With rev-vdW-DF2, we obtain for MoSeTe [P-6m2] a G_H of 33.35 GPa, a VRH-averaged elastic modulus E of 80.33 GPa, a C11 of 151.4 GPa, a C12 of 36.25 GPa and a C13 of 12.45 GPa.
Calculations on Fe9Pt2Pd [P4/mmm] with EAM (force field) yield a G_H of 33.79 GPa, a VRH-averaged elastic modulus E of 94.32 GPa, a C11 of 176.7 GPa, a C12 of 136.9 GPa, a C13 of 148.0 GPa and a C33 of 149.4 GPa.
With PET-OMat-S (machine-learned potential), we obtain for CuSrH3 [Pm-3m] a G_H of 40.83 GPa, a VRH-averaged elastic modulus E of 101.5 GPa, a C11 of 107.9 GPa, a C12 of 44.83 GPa, a C44 of 48.56 GPa and a VRH Poisson's ratio of 0.243.
Calculations on ScInN2 [P3m1] with PET-MAD-S 1.6 (machine-learned potential) yield a G_H of 121.2 GPa, a VRH-averaged elastic modulus E of 301.7 GPa, a C11 of 387.2 GPa, a C12 of 111.0 GPa, a C13 of 95.98 GPa and a C33 of 387.4 GPa.